Computed values

With DFT-PBE, we obtain for Si3GeP4SeO (P1) an effective mass of electrons of 0.35 m0.